crystal	symmetry	case	theory	remark	result
WMo	Ama2, #40	-	WC	doubtful	density of states N(E) averaged over approximately E_F ± 0.2 eV 0.433 states/eV per atom
Bi2InSbTe6	R3m, #160	+2.4% biaxial strain in the (0001) plane	PBE+D3(BJ)	-	energy relative to the unstrained structure 6.486 meV per atom; average in-plane normal stress (+ tensile, − compressive) 1.315 GPa
Li4CTe6O	P-62m	-	DFT-PBE	-	formation energy -0.3 eV/atom
RbVF3	P63/mmc, #194	-	DFT-PBEsol	doubtful: it relaxed to a cell whose proportions differ from the given one's by over 8%	net spin moment 0.5 μ_B/atom